Task: estimate the r2SCAN shifted to the HSE06 gap + SOC result for SrPbGa4O8 (space group No. 44).
Answer: long-wavelength index of refraction 1.90, ion-clamped dielectric constant 3.62, refractive index n (λ = 589 nm) 1.96, double refraction at long wavelengths 0.028, birefringence at 589 nm 0.040 and Abbe value 24

Task: estimate the r2SCAN+rVV10 result for C4H18B12 (space group No. 15).
Answer: E_hull 48 meV/atom, cohesive energy (E_coh) 4.49 eV/atom and crystallographic density Dx 1.14 g/cm³

Task: estimate the r2SCAN+rVV10 result for C8H12CuN6O6S2 (space group No. 14).
Answer: average Bader volume of Cu 11.2 Å^3, average Bader volume of C 9.1 Å^3, average Bader volume of O 15.5 Å^3, average Bader volume of N 10.4 Å^3, average Bader volume of H 6.4 Å^3 and average Bader volume of S 25.2 Å^3

Task: estimate the r2SCAN+U shifted to the HSE06 gap result for FeTiV4O12 (space group No. 5).
Answer: refractive index at 589 nm nearly normal to the bc plane 2.32, principal refractive index at 589 nm (axis inclined 9° to c) 2.44 and real part of the refractive index for E ∥ b at 589 nm 2.55

Q: What does r²SCAN give for Y2Sc4Ge3O2 (space group No. 139)?
A: The E_form is -1.83 eV/atom.

Q: What does r²SCAN give for BaSrMgWO6 (space group No. 216)?
A: The average Ba Bader charge is 1.59 e, the average Sr Bader charge is 1.66 e, the average Mg Bader charge is 1.77 e, the average W Bader charge is 3.11 e and the average O Bader charge is -1.35 e.

Task: estimate the r2SCAN+rVV10 result for La6As4P (space group Cmcm).
Answer: magnetization 0.029 T and spin polarization of the density of states at the Fermi level -2 %

Task: estimate the r²SCAN result for Y5Pd6In11 (space group No. 65).
Answer: average Y Bader charge 1.68 e, average Pd Bader charge -1.14 e and average In Bader charge -0.14 e